the reaction SiCH3* → CH3* + Si* on Si-terminated NiSi2(111) precovered with 5.2 CH3 per nm² (1.15 nm² cell) was studied in harmonic transition-state theory on rev-vdW-DF2 (remark: this method missed its lab check on clean surfaces' barriers), where its base-10 logarithm of the forward reaction rate constant in s⁻¹ at 200 °C equals 2.0, its base-10 logarithm of the forward reaction rate constant in s⁻¹ at 300 °C equals 3.9, its base-10 logarithm of the forward reaction rate constant in s⁻¹ at 400 °C equals 5.3 and its log10 of the reverse rate constant in s⁻¹ at 300 °C, per site at unit coverages equals 2.4.

Within harmonic transition-state theory on r2SCAN+rVV10//rev-vdW-DF2, the reaction Ni(EtCp)2* → Ni(EtCp)* + (EtCp)* on Ni/Si-terminated NiSi(111) precovered with 2.6 Si per nm² (1.54 nm² surface supercell) (remark: the same calculation in rev-vdW-DF2 missed its lab check on clean surfaces' barriers; DFT didn't follow the whole path; may be too fast, as any rise to the separated fragments isn't counted) is found to have a base-10 logarithm of the forward reaction rate constant in s⁻¹ at 200 °C of -1.1, a base-10 logarithm of the forward reaction rate constant in s⁻¹ at 300 °C of 1.3, a base-10 logarithm of the forward reaction rate constant in s⁻¹ at 400 °C of 3.0 and a log₁₀ of the surface reaction probability per collision from the gas phase at 300 °C of -4.4.

the reaction Ir(CH2CHCHCH2)(Cp)* + O* → Ir(CH2CHCHCH2)* + cyclo[CH(O)CHCHCHCH]* on Ir(211) was studied in harmonic transition-state theory on r2SCAN+rVV10//rev-vdW-DF2 (remark: the same calculation in rev-vdW-DF2 missed its lab check on barriers; the path may rise further; a lower minimum lies just before the saddle; only an estimate, as no saddle converged), where its 200 °C forward rate constant per site at unit coverages, log10(k/s⁻¹) equals -11.8, its 300 °C forward rate constant per site at unit coverages, log10(k/s⁻¹) equals -7.5 and its 400 °C forward rate constant per site at unit coverages, log10(k/s⁻¹) equals -4.5.

the surface reaction AlI2* → AlI* + I* over η2-CuAl(001) (Al/Cu termination, b < c < a setting) was studied in harmonic transition-state theory on RPBE//rev-vdW-DF2, where its base-10 logarithm of the forward reaction rate constant in s⁻¹ at 200 °C equals 10.8, its base-10 logarithm of the forward reaction rate constant in s⁻¹ at 300 °C equals 11.1, its base-10 logarithm of the forward reaction rate constant in s⁻¹ at 400 °C equals 11.3 and its log10 of the reverse rate constant in s⁻¹ at 300 °C, per site at unit coverages equals 9.8.

Within harmonic transition-state theory on r2SCAN+rVV10//rev-vdW-DF2, the surface reaction HCOOH* → HCOO* + H* over Ru(0001) at a chd coverage of 1.9 per nm² (1.59 nm² cell, chd: 1,3-cyclohexadiene) (remark: the same calculation in rev-vdW-DF2 missed its lab check on clean surfaces' barriers) is found to have a base-10 logarithm of the forward reaction rate constant in s⁻¹ at 200 °C of 13.0, a base-10 logarithm of the forward reaction rate constant in s⁻¹ at 300 °C of 13.1, a base-10 logarithm of the forward reaction rate constant in s⁻¹ at 400 °C of 13.1 and a log10 of the reverse rate constant in s⁻¹ at 300 °C, per site at unit coverages of -0.5.

the reaction TiCpCl* → Ti(Cp)* + Cl* on Si/Ti-terminated C54-TiSi2(131) (axes a < b < c) was studied in harmonic transition-state theory on rev-vdW-DF2 (remark: this method missed its lab check on barriers), where its base-10 logarithm of the forward reaction rate constant in s⁻¹ at 200 °C equals 0.8, its base-10 logarithm of the forward reaction rate constant in s⁻¹ at 300 °C equals 3.0, its base-10 logarithm of the forward reaction rate constant in s⁻¹ at 400 °C equals 4.5 and its log10 of the reverse rate constant in s⁻¹ at 300 °C, per site at unit coverages equals 9.3.

CH3OH* to CH3* + OH* conversion on an acac-precovered Mo(321) surface (1.8 acac per nm²) (1.67 nm² cell, acac: acetylacetonate) was studied in harmonic transition-state theory on r2SCAN+rVV10//rev-vdW-DF2 (remark: the same calculation in rev-vdW-DF2 missed its lab check on clean surfaces' barriers; the layer has a lower arrangement that the search missed; the program warned about an electronic state), where its base-10 logarithm of the forward reaction rate constant in s⁻¹ at 200 °C equals 5.6, its base-10 logarithm of the forward reaction rate constant in s⁻¹ at 300 °C equals 7.0, its base-10 logarithm of the forward reaction rate constant in s⁻¹ at 400 °C equals 8.0 and its log10 of the reverse rate constant in s⁻¹ at 300 °C, per site at unit coverages equals -15.4.

O atom transfer from adsorbed CH3O to the Al-terminated NiAl(100) surface, leaving CH3* was studied in harmonic transition-state theory on rev-vdW-DF2 (remark: this method missed its lab check on barriers), where its base-10 logarithm of the forward reaction rate constant in s⁻¹ at 200 °C equals -1.7, its base-10 logarithm of the forward reaction rate constant in s⁻¹ at 300 °C equals 1.1, its base-10 logarithm of the forward reaction rate constant in s⁻¹ at 400 °C equals 3.0 and its log10 of the reverse rate constant in s⁻¹ at 300 °C, per site at unit coverages equals -11.0.

the reaction Rh(acac)3* → Rh(acac)2* + acac* on Rh(211) precovered with 0.6 CH3 per nm² (1.78 nm² cell, acac: acetylacetonate) was studied in harmonic transition-state theory on RPBE//rev-vdW-DF2 (remark: DFT didn't follow the whole path; may be too fast, as any rise to the separated fragments isn't counted), where its base-10 logarithm of the forward reaction rate constant in s⁻¹ at 200 °C equals -2.6, its base-10 logarithm of the forward reaction rate constant in s⁻¹ at 300 °C equals 0.1 and its base-10 logarithm of the forward reaction rate constant in s⁻¹ at 400 °C equals 2.0.

Within harmonic transition-state theory on RPBE//rev-vdW-DF2, the reaction Hf(HBr)N* → HfN* + HBr* on Hf/N-terminated HfN(100) (remark: freeing the products takes more than this barrier; a reactant or product has no intact minimum; further bonds break past the saddle) is found to have a base-10 logarithm of the forward reaction rate constant in s⁻¹ at 200 °C of 10.2, a base-10 logarithm of the forward reaction rate constant in s⁻¹ at 300 °C of 10.6 and a base-10 logarithm of the forward reaction rate constant in s⁻¹ at 400 °C of 10.9.

Within harmonic transition-state theory on optB88-vdW//rev-vdW-DF2, CH3CHCH3* dissociation to CH3CCH3* and H* on Mo/Si-terminated t-MoSi2(110) (remark: the same calculation in rev-vdW-DF2 missed its lab check on barriers) is found to have a base-10 logarithm of the forward reaction rate constant in s⁻¹ at 200 °C of 6.4, a base-10 logarithm of the forward reaction rate constant in s⁻¹ at 300 °C of 7.6, a base-10 logarithm of the forward reaction rate constant in s⁻¹ at 400 °C of 8.4 and a log10 of the reverse rate constant in s⁻¹ at 300 °C, per site at unit coverages of 7.3.

H loss from CH2OH* to give HCHO* and H* on the N-terminated (10-11) facet of epsilon-TaN was studied in harmonic transition-state theory on RPBE//rev-vdW-DF2, where its base-10 logarithm of the forward reaction rate constant in s⁻¹ at 200 °C equals 10.0, its base-10 logarithm of the forward reaction rate constant in s⁻¹ at 300 °C equals 10.5, its base-10 logarithm of the forward reaction rate constant in s⁻¹ at 400 °C equals 10.8 and its log10 of the reverse rate constant in s⁻¹ at 300 °C, per site at unit coverages equals -5.0.

F atom transfer from adsorbed SiHF3 to the Si-terminated Mo5Si3(110) surface, leaving SiHF2* was studied in harmonic transition-state theory on RPBE//rev-vdW-DF2 (remark: the reactant is unbound in this method, so this means little), where its base-10 logarithm of the forward reaction rate constant in s⁻¹ at 200 °C equals -0.4, its base-10 logarithm of the forward reaction rate constant in s⁻¹ at 300 °C equals 1.6 and its base-10 logarithm of the forward reaction rate constant in s⁻¹ at 400 °C equals 3.1.

the reaction Co(iPr-amd)2* → Co(CH3CH(CH2)NC(CH3)NCH(CH3)CH3)(iPr-amd)* + H* on Co/Si-terminated CoSi(100) precovered with 20.5 Co per nm² (1.56 nm² cell, iPr-amd: N,N'-diisopropylacetamidinate) was studied in harmonic transition-state theory on rev-vdW-DF2 (remark: this method missed its lab check on clean surfaces' barriers; may be too fast, as any rise to the separated fragments isn't counted), where its base-10 logarithm of the forward reaction rate constant in s⁻¹ at 200 °C equals 7.0, its base-10 logarithm of the forward reaction rate constant in s⁻¹ at 300 °C equals 8.0, its base-10 logarithm of the forward reaction rate constant in s⁻¹ at 400 °C equals 8.7 and its log₁₀ of the surface reaction probability per collision from the gas phase at 300 °C equals 0.0.

the surface reaction SiF(CH3)3_ads → Si(CH3)3_ads + F_ads on single-crystal Pt(111) was studied in harmonic transition-state theory on optB88-vdW//rev-vdW-DF2 (remark: the same calculation in rev-vdW-DF2 missed its lab check on barriers), where its base-10 logarithm of the forward reaction rate constant in s⁻¹ at 200 °C equals -3.1, its base-10 logarithm of the forward reaction rate constant in s⁻¹ at 300 °C equals -0.5, its base-10 logarithm of the forward reaction rate constant in s⁻¹ at 400 °C equals 1.4, its log10 of the reverse rate constant in s⁻¹ at 300 °C, per site at unit coverages equals 9.8 and its log₁₀ of the surface reaction probability per collision from the gas phase at 300 °C equals -10.8.

Within harmonic transition-state theory on rev-vdW-DF2, the elementary step CCCC(CF2)O* → CCCC(CF)O* + F* on the Al/Cu-terminated θ-CuAl2(101) surface (remark: this method missed its lab check on barriers; the surface itself rearranges) is found to have a base-10 logarithm of the forward reaction rate constant in s⁻¹ at 200 °C of 10.2, a base-10 logarithm of the forward reaction rate constant in s⁻¹ at 300 °C of 10.6, a base-10 logarithm of the forward reaction rate constant in s⁻¹ at 400 °C of 10.9 and a log10 of the reverse rate constant in s⁻¹ at 300 °C, per site at unit coverages of -3.3.